{"formula": "monoclinic HfO2", "sg": "P21/c", "case": "La on Hf's site next to Nb on Hf's site, in its lowest form at each charge", "xc": "HSE06", "remark": "the supercell may bias an open shell's anisotropy; it may have changed its form; not checked against measurements", "formation enthalpy change of the defect in charge state -1 with -2% equibiaxial strain in the (001) plane, Fermi energy at the valence-band edge [meV]": 511}